Computed values

According to r2SCAN + T-matrix and Boltzmann transport, As on Ga's site in ZnInGaO4 (R3m) (ordered model, charge +2, no free-carrier scattering, 1e20 defects/cm³) (remark: this method missed its lab check on dopants that give free carriers; the real, disordered material conducts heat much less well) has a mean inverse phonon lifetime at 0.5 THz from the defect mass difference alone of 3.2e-05 ns⁻¹, a mean inverse phonon lifetime at 1 THz from the defect mass difference alone of 0.00050 ns⁻¹, a mean inverse phonon lifetime at 1.5 THz from the defect mass difference alone of 0.0027 ns⁻¹, a mean inverse phonon lifetime at 2 THz from the defect mass difference alone of 0.0084 ns⁻¹, a mean inverse phonon lifetime at 3 THz from the defect mass difference alone of 0.017 ns⁻¹ and a mean inverse phonon lifetime at 4 THz from the defect mass difference alone of 0.13 ns⁻¹.
At the PBEsol (partly with r2SCAN force constants) + T-matrix and Boltzmann transport level, a C atom occupying an O lattice site (C_O) in monoclinic gallium oxide (threefold-coordinated O site (two tetrahedral Ga neighbors), +4 charge state, C relaxed off-site, resembling an interstitial-vacancy pair, free-carrier scattering neglected, defect concentration 1×10²⁰ cm⁻³) (remark: the same calculation in r2SCAN missed its lab check on dopants that give free carriers; rough, as an atom is too loosely held to be harmonic) shows a mean inverse phonon lifetime at 1.5 THz from the defect mass difference alone of 0.0013 ns⁻¹, a mean inverse phonon lifetime at 2 THz from the defect mass difference alone of 0.0049 ns⁻¹, a mean inverse phonon lifetime at 3 THz from the defect mass difference alone of 0.029 ns⁻¹, a mean inverse phonon lifetime at 4 THz from the defect mass difference alone of 0.082 ns⁻¹ and a mean inverse phonon lifetime at 6 THz from the defect mass difference alone of 4.7 ns⁻¹.
At the r2SCAN + T-matrix and Boltzmann transport level, a Sb atom occupying a P lattice site (Sb_P) in ZB indium phosphide (uncharged defects, concentration 1×10^20 cm^-3) (remark: this method missed its lab check) shows a mean inverse phonon lifetime at 0.5 THz from the defect mass difference alone of 0.034 ns⁻¹, a mean inverse phonon lifetime at 1 THz from the defect mass difference alone of 0.88 ns⁻¹, a mean inverse phonon lifetime at 1.5 THz from the defect mass difference alone of 14 ns⁻¹, a mean inverse phonon lifetime at 2 THz from the defect mass difference alone of 17 ns⁻¹ and a mean inverse phonon lifetime at 3 THz from the defect mass difference alone of 7.5 ns⁻¹.
According to r2SCAN + T-matrix and Boltzmann transport, a Sb atom occupying a C lattice site (Sb_C) in 4H-silicon carbide (#186) (4H polytype, C(h) site, q = +1, no phonon-carrier scattering, defect concentration 1×10²⁰ cm⁻³) (remark: this method missed its lab check on dopants that give free carriers) has a mean inverse phonon lifetime at 2 THz from the defect mass difference alone of 1.4 ns⁻¹, a mean inverse phonon lifetime at 3 THz from the defect mass difference alone of 12 ns⁻¹, a mean inverse phonon lifetime at 4 THz from the defect mass difference alone of 88 ns⁻¹, a mean inverse phonon lifetime at 6 THz from the defect mass difference alone of 300 ns⁻¹, a mean inverse phonon lifetime at 8 THz from the defect mass difference alone of 78 ns⁻¹ and a mean inverse phonon lifetime at 12 THz from the defect mass difference alone of 76 ns⁻¹.
According to r2SCAN + T-matrix and Boltzmann transport, Mo at a substitutional site (Mo_C) in cubic diamond (carbon) (q = -1, 1 unpaired spin, defect density 1e20 cm⁻³, without phonon-carrier scattering) (remark: this method missed its lab check on dopants that give free carriers; leaves out scattering by the defect's spin or reorientation; rough, as its electronic state depends on the k-points; the force constants are rough) has a mean inverse phonon lifetime at 4 THz from the defect mass difference alone of 3.3 ns⁻¹, a mean inverse phonon lifetime at 6 THz from the defect mass difference alone of 40 ns⁻¹, a mean inverse phonon lifetime at 8 THz from the defect mass difference alone of 610 ns⁻¹, a mean inverse phonon lifetime at 12 THz from the defect mass difference alone of 140 ns⁻¹, a mean inverse phonon lifetime at 16 THz from the defect mass difference alone of 65 ns⁻¹ and a mean inverse phonon lifetime at 24 THz from the defect mass difference alone of 76 ns⁻¹.
At the r2SCAN + T-matrix and Boltzmann transport level, Pt on Ga's site in zinc-blende GaAs (F-43m) (charge -1, no free-carrier scattering, 1e20 defects/cm³) (remark: this method missed its lab check on dopants that give free carriers; rough, as its electronic state depends on the k-points; sensitive to a small gap between the defect's levels) shows a mean inverse phonon lifetime at 0.5 THz from the defect mass difference alone of 0.039 ns⁻¹, a mean inverse phonon lifetime at 1 THz from the defect mass difference alone of 1.1 ns⁻¹, a mean inverse phonon lifetime at 1.5 THz from the defect mass difference alone of 23 ns⁻¹, a mean inverse phonon lifetime at 2 THz from the defect mass difference alone of 62 ns⁻¹, a mean inverse phonon lifetime at 3 THz from the defect mass difference alone of 24 ns⁻¹ and a mean inverse phonon lifetime at 4 THz from the defect mass difference alone of 9.0 ns⁻¹.
According to PBEsol (partly with r2SCAN force constants) + T-matrix and Boltzmann transport, a Mn atom occupying an Al lattice site (Mn_Al) in alpha-alumina (#167) (charge state +1, 3 unpaired electrons, free-carrier scattering neglected, defect concentration 1 × 10²⁰ cm⁻³) (remark: the same calculation in r2SCAN missed its lab check on dopants that give free carriers; leaves out scattering by the defect's spin or reorientation) has a mean inverse phonon lifetime at 2 THz from the defect mass difference alone of 0.096 ns⁻¹, a mean inverse phonon lifetime at 3 THz from the defect mass difference alone of 0.60 ns⁻¹, a mean inverse phonon lifetime at 4 THz from the defect mass difference alone of 2.7 ns⁻¹, a mean inverse phonon lifetime at 6 THz from the defect mass difference alone of 45 ns⁻¹, a mean inverse phonon lifetime at 8 THz from the defect mass difference alone of 65 ns⁻¹ and a mean inverse phonon lifetime at 12 THz from the defect mass difference alone of 30 ns⁻¹.
According to PBEsol (partly with r2SCAN force constants) + T-matrix and Boltzmann transport, a N atom occupying an O lattice site (N_O) in bixbyite indium oxide (charge state +3, 2 unpaired electrons, off-center N, free-carrier scattering neglected, defect concentration 1 × 10²⁰ cm⁻³) (remark: the same calculation in r2SCAN missed its lab check on dopants that give free carriers; leaves out scattering by the defect's spin or reorientation; rough, as an atom is too loosely held to be harmonic) has a mean inverse phonon lifetime at 0.5 THz from the defect mass difference alone of 5e-06 ns⁻¹, a mean inverse phonon lifetime at 1 THz from the defect mass difference alone of 7.6e-05 ns⁻¹, a mean inverse phonon lifetime at 1.5 THz from the defect mass difference alone of 0.00037 ns⁻¹, a mean inverse phonon lifetime at 2 THz from the defect mass difference alone of 0.0012 ns⁻¹, a mean inverse phonon lifetime at 3 THz from the defect mass difference alone of 0.0037 ns⁻¹ and a mean inverse phonon lifetime at 4 THz from the defect mass difference alone of 0.0047 ns⁻¹.
At the HSE06 (partly with r2SCAN force constants) + T-matrix and Boltzmann transport level, a W atom occupying an Al lattice site (W_Al) in wurtzite aluminum nitride (q = +3, n_def = 1 × 10²⁰ cm⁻³, no scattering by free carriers) (remark: the same calculation in r2SCAN missed its lab check on dopants that give free carriers) shows a mean inverse phonon lifetime at 2 THz from the defect mass difference alone of 7.4 ns⁻¹, a mean inverse phonon lifetime at 3 THz from the defect mass difference alone of 130 ns⁻¹, a mean inverse phonon lifetime at 4 THz from the defect mass difference alone of 530 ns⁻¹, a mean inverse phonon lifetime at 6 THz from the defect mass difference alone of 87 ns⁻¹, a mean inverse phonon lifetime at 8 THz from the defect mass difference alone of 58 ns⁻¹ and a mean inverse phonon lifetime at 12 THz from the defect mass difference alone of 76 ns⁻¹.
At the PBEsol (partly with r2SCAN force constants) + T-matrix and Boltzmann transport level, a Ga atom occupying a Si lattice site (Ga_Si) in zinc-blende Ge0.5Si0.5 (ordered model, q = -1, n_def = 1×10²⁰ cm⁻³, without phonon-carrier scattering) (remark: the same calculation in r2SCAN missed its lab check on dopants that give free carriers; the real, disordered material conducts heat much less well) shows a mean inverse phonon lifetime at 0.5 THz from the defect mass difference alone of 0.0040 ns⁻¹, a mean inverse phonon lifetime at 1 THz from the defect mass difference alone of 0.075 ns⁻¹, a mean inverse phonon lifetime at 1.5 THz from the defect mass difference alone of 0.54 ns⁻¹, a mean inverse phonon lifetime at 2 THz from the defect mass difference alone of 4.2 ns⁻¹, a mean inverse phonon lifetime at 3 THz from the defect mass difference alone of 15 ns⁻¹ and a mean inverse phonon lifetime at 4 THz from the defect mass difference alone of 9.5 ns⁻¹.
According to HSE06 (partly with r2SCAN force constants) + T-matrix and Boltzmann transport, a C atom occupying a B lattice site (C_B) in zinc-blende boron nitride (q = +1, n_def = 1 × 10²⁰ cm⁻³, no scattering by free carriers) (remark: the same calculation in r2SCAN missed its lab check on dopants that give free carriers) has a mean inverse phonon lifetime at 3 THz from the defect mass difference alone of 0.00020 ns⁻¹, a mean inverse phonon lifetime at 4 THz from the defect mass difference alone of 0.00064 ns⁻¹, a mean inverse phonon lifetime at 6 THz from the defect mass difference alone of 0.0035 ns⁻¹, a mean inverse phonon lifetime at 8 THz from the defect mass difference alone of 0.012 ns⁻¹, a mean inverse phonon lifetime at 12 THz from the defect mass difference alone of 0.085 ns⁻¹ and a mean inverse phonon lifetime at 16 THz from the defect mass difference alone of 0.45 ns⁻¹.
According to r2SCAN + T-matrix and Boltzmann transport, Be on B's site in zinc-blende BP (F-43m) (charge -1, no free-carrier scattering, 1e20 defects/cm³) (remark: this method missed its lab check on dopants that give free carriers) has a mean inverse phonon lifetime at 1.5 THz from the defect mass difference alone of 0.00011 ns⁻¹, a mean inverse phonon lifetime at 2 THz from the defect mass difference alone of 0.00037 ns⁻¹, a mean inverse phonon lifetime at 3 THz from the defect mass difference alone of 0.0019 ns⁻¹, a mean inverse phonon lifetime at 4 THz from the defect mass difference alone of 0.0064 ns⁻¹, a mean inverse phonon lifetime at 6 THz from the defect mass difference alone of 0.043 ns⁻¹ and a mean inverse phonon lifetime at 8 THz from the defect mass difference alone of 0.19 ns⁻¹.
At the HSE06 (partly with r2SCAN force constants) + T-matrix and Boltzmann transport level, a Nb atom occupying a Ga lattice site (Nb_Ga) in hexagonal gallium nitride (q = +2, n_def = 1 × 10²⁰ cm⁻³, no scattering by free carriers) (remark: the same calculation in r2SCAN missed its lab check on dopants that give free carriers; from a small supercell, whose images affect the defect strongly) shows a mean inverse phonon lifetime at 1 THz from the defect mass difference alone of 0.0049 ns⁻¹, a mean inverse phonon lifetime at 1.5 THz from the defect mass difference alone of 0.027 ns⁻¹, a mean inverse phonon lifetime at 2 THz from the defect mass difference alone of 0.095 ns⁻¹, a mean inverse phonon lifetime at 3 THz from the defect mass difference alone of 0.71 ns⁻¹, a mean inverse phonon lifetime at 4 THz from the defect mass difference alone of 5.3 ns⁻¹ and a mean inverse phonon lifetime at 6 THz from the defect mass difference alone of 9.7 ns⁻¹.